DFT results

Formula, Symmetry, Theory, Result
YPd, "Pnma, No. 62", r2SCAN meta-GGA, bare intraband plasma frequency ħω_p 3.78 eV; minimum Drude plasma frequency over polarization directions 3.11 eV; lowest volume plasmon energy E_p 11.17 eV; plasmonic quality factor −ε_1/ε_2 at 633 nm 0.22; percentage of solar radiation absorbed by an opaque slab 43 %; visible light transmission (VLT) through a 10 nm film 34 %
Cs2Rb3TlI6, "C2/m, No. 12", r2SCAN+rVV10, formation energy from the elements -1.55 eV atom⁻¹
KMgAuTe2, "Cmme, No. 67", r2SCAN+rVV10, shortest Au–Te bond length 2.58 Å; shortest Mg–Te bond length 2.83 Å; shortest K–Te bond length 3.69 Å
Sr2ScPt4Zn3, "P-4m2, No. 115", r2SCAN meta-GGA, calculated band gap in the presence of spin-orbit coupling 0.00 eV
NaIn5I6, "C2/m, No. 12", r2SCAN+rVV10, formation energy from the elements -0.62 eV atom⁻¹
Li2BaSrAsP, "P3m1, No. 156", r2SCAN shifted to the HSE06 gap, n_⊥c (λ = 589 nm) 3.16; n_c(589 nm) 3.56
ZrFeNiSi2, I-4m2, r2SCAN meta-GGA, Ni-site V_zz 0.75 ×10²¹ V/m²; asymmetry parameter of the electric field gradient at Ni 0.11; unsigned quadrupole coupling constant (QCC) of Ni 2.92 MHz; Ni NQR frequency ν_NQR (highest line) 1.46 MHz; Si-site V_zz -1.39 ×10²¹ V/m²; asymmetry parameter of the electric field gradient at Si 0.79
Fr2AgFeF6, Fm-3m, r2SCAN+U, total magnetic moment per atom 0.00 μB per atom